First-principles data

An In atom (bonded to 6 O at 2.13 to 2.26 Å) in amorphous In-Ga-O with In:Ga = 3:1 (defect-free, melt-quenched sample 2) was studied in HSE06 on r²SCAN geometries (remark: such values missed their lab check, which had only other elements; a learned potential made the glass), where its quadrupole coupling C_Q of ¹¹⁵In equals -184 MHz. Within HSE06 on r²SCAN geometries, an In atom (bonded to 5 O; 3.94 Å from the defect) at interstitial H (charge -1; as a hydroxyl; nearest metals In at 2.6 Å, In at 2.7 Å, In at 2.8 Å, In at 2.9 Å and In at 2.9 Å) in amorphous In-Zn-O with In:Zn = 5:1 (remark: such values missed their lab check, which had only other elements; a learned potential made the glass; it may ionize in a larger cell; metals trap two of the electrons, and in HSE06 such forms are almost never as stable as charge +1; includes a lasting rearrangement of the glass) is found to have a quadrupole coupling C_Q of ¹¹⁵In of 102 MHz. Within HSE06 on r²SCAN geometries, an In atom (with a share of the trapped electrons; neighbours O at 2.05, 2.10, 2.15 and 2.22 Å; nearest metal In at 2.81 Å; 5.82 Å from the defect) at an O vacancy holding one H (charge -1; as H on metal; the missing O was bonded to 2 Ga and 1 Zn; nearest metals Ga at 1.8 Å, Zn at 2.0 Å, Ga at 2.8 Å, Zn at 3.1 Å and Zn at 3.6 Å) in low-density non-crystalline InGaZnO4 (mass density 5.24 g/cm³) (remark: such values missed their lab check, which had only other elements; a learned potential made the glass; it may ionize in a larger cell; metals trap two of the electrons, and in HSE06 such forms are almost never as stable as charge +1; the sign means little, as η is near 1) is found to have a quadrupole coupling C_Q of ¹¹⁵In of -195 MHz and a field-gradient asymmetry η of 0.95. Within DFT (r2SCAN), an In atom (bonded to 5 O; 3.83 Å from the defect) at interstitial H (charge +1; as a hydroxyl; nearest metals In at 2.5 Å, In at 2.7 Å, In at 2.8 Å, Zn at 2.8 Å and In at 2.9 Å) in amorphous mixed oxide of indium, gallium and zinc in the atomic proportions 2:1:2 (remark: such values missed their lab check, which had only other elements; a learned potential made the glass; includes a lasting rearrangement of the glass) is found to have a quadrupole coupling C_Q of ¹¹⁵In of -77 MHz and a field-gradient asymmetry η of 0.77. An In atom (bonded to 6 O at 2.07 to 2.31 Å) in amorphous In-Ga-Zn oxide (In:Ga:Zn = 5:1:3) (defect-free, quenched sample 1) was studied in LAK on r²SCAN geometries (remark: such values missed their lab check, which had only other elements; a learned potential made the glass), where its quadrupole coupling C_Q of ¹¹⁵In equals 214 MHz. Within LAK on r²SCAN geometries, an In atom (bonded to 6 O at 2.10 to 2.51 Å) in amorphous mixed oxide of indium, gallium and zinc in the atomic proportions 3:1:1 (defect-free, melt-quenched sample 4) (remark: such values missed their lab check, which had only other elements; a learned potential made the glass) is found to have a quadrupole coupling C_Q of ¹¹⁵In of 182 MHz. An In atom (bonded to 6 O; to 5 O without the defect; 3.86 Å from the defect) at interstitial H (charge +1; as a hydroxyl; nearest metals Zn at 2.3 Å, Zn at 2.3 Å, Zn at 2.5 Å, In at 2.6 Å and In at 2.7 Å) in amorphous In-Ga-Zn oxide (In:Ga:Zn = 3:1:2) was studied in DFT (r2SCAN) (remark: such values missed their lab check, which had only other elements; a learned potential made the glass; the sign means little, as η is near 1), where its quadrupole coupling C_Q of ¹¹⁵In equals 124 MHz and its field-gradient asymmetry η equals 0.96. An In atom (bonded to 6 O; to 5 O without the defect; 2.78 Å from the defect) at an O vacancy holding two H (charge +2; as one H on metal and a hydroxyl; the missing O was bonded to 4 In; nearest metals In at 2.0 Å, In at 2.1 Å, In at 2.4 Å, In at 2.6 Å and In at 3.5 Å) in amorphous In-Zn-O with In:Zn = 1:1 was studied in LAK on r²SCAN geometries (remark: such values missed their lab check, which had only other elements; a learned potential made the glass), where its quadrupole coupling C_Q of ¹¹⁵In equals 284 MHz. Within DFT (r2SCAN), an In atom (bonded to 6 O; 3.81 Å from the defect) at an O vacancy (charge 0; the missing O was bonded to 2 In and 2 Ga; nearest metals Ga at 1.5 Å, Ga at 1.9 Å, In at 2.4 Å, In at 2.5 Å and Zn at 3.5 Å) in amorphous mixed oxide of indium, gallium and zinc in the atomic proportions 4:2:3 (remark: such values missed their lab check, which had only other elements; a learned potential made the glass; it may ionize in a larger cell) is found to have a quadrupole coupling C_Q of ¹¹⁵In of -245 MHz and a field-gradient asymmetry η of 0.25. An In atom (bonded to 5 O; 3.39 Å from the defect) at interstitial H (charge +1; as a hydroxyl; nearest metals In at 2.5 Å, In at 2.7 Å, Ga at 2.7 Å, In at 2.8 Å and In at 2.9 Å) in amorphous mixed oxide of indium, gallium and zinc in the atomic proportions 10:1:1 was studied in HSE06 on r²SCAN geometries (remark: such values missed their lab check, which had only other elements; a learned potential made the glass; includes a lasting rearrangement of the glass), where its quadrupole coupling C_Q of ¹¹⁵In equals 198 MHz. An In atom (bonded to 5 O; to 6 O without the defect; 2.49 Å from the defect) at an O vacancy holding one H (charge -1; as H on metal; the missing O was bonded to 2 In and 2 Zn; nearest metals In at 1.6 Å, In at 1.9 Å, In at 2.5 Å, Zn at 2.5 Å and Zn at 2.8 Å) in amorphous mixed oxide of indium, gallium and zinc in the atomic proportions 5:1:6 was studied in HSE06 on r²SCAN geometries (remark: such values missed their lab check, which had only other elements; a learned potential made the glass; it may ionize in a larger cell; metals trap two of the electrons, and in HSE06 such forms are almost never as stable as charge +1; includes a lasting rearrangement of the glass; the sign means little, as η is near 1), where its quadrupole coupling C_Q of ¹¹⁵In equals 140 MHz. An In atom (bonded to 6 O; 2.66 Å from the defect) at interstitial H (charge +1; as a hydroxyl; nearest metals In at 2.4 Å, In at 2.7 Å, In at 2.8 Å, In at 2.9 Å and In at 3.3 Å) in amorphous In-Zn-O with In:Zn = 2:1 was studied in DFT (r2SCAN) (remark: such values missed their lab check, which had only other elements; a learned potential made the glass; the sign means little, as η is near 1), where its quadrupole coupling C_Q of ¹¹⁵In equals 189 MHz and its field-gradient asymmetry η equals 0.92.